DFT results

Within r²SCAN+U, Mg30ZnMnO32 [P4/mmm] is found to have a hole mass (in the ab plane) of 50 m_e and a hole mass (along c) of 1.2 m_e.
Within r2SCAN, Ba$_9$Ge$_4$O [No. 87] is found to have a quadrupole coupling size (O) of 0.022 MHz and a highest NQR line (O) of 0.007 MHz.
Within r2SCAN, IrNiSi$_2$ [No. 25] is found to have a wavelength (dip in reflectance) of 660 nm and a reflectance (dip in reflectance) of 44 %.
HfIrRhY [No. 216] was studied in r2SCAN, where its states at the Fermi level equals 0.60 per eV per atom.
Within r2SCAN, RhSc$_5$ [No. 12] is found to have an elastic constant (C11) of 127 GPa, an elastic constant (C12) of 43.4 GPa, an elastic constant (C13) of 36.8 GPa, an elastic constant (C22) of 133 GPa, an elastic constant (C23) of 46.3 GPa and an elastic constant (C33) of 105 GPa.
CsBi [P21/c] was studied in r²SCAN+rVV10, where its distance to the next valence band equals 0.00 eV.
C$_{24}$H$_{38}$N$_6$O$_4$P$_2$PdS$_4$ [No. 2] was studied in r²SCAN+rVV10, where its electron density of states mass equals 7.6 m_e, its effective density of conduction states at 300 K equals 5.2e+20 per cm³, its distance to the next conduction band equals 0.68 eV, its hole density of states mass equals 14 m_e, its effective density of valence states at 300 K equals 1.3e+21 per cm³ and its distance to the next valence band equals 0.18 eV.
Within r²SCAN+rVV10, B$_2$S$_5$Tl$_2$ [No. 63] is found to have a volume of 23.6 Å³ per atom.